When NaLuS$_2$(0001)/NaHF$_2$(01$\bar{1}$2) is calculated with r2SCAN+rVV10, the work of separation W$_{sep}$ is 0.402 J/m2, the shortest distance across the interface is 2.25 Å and the interfacial dipole is -0.941 eV.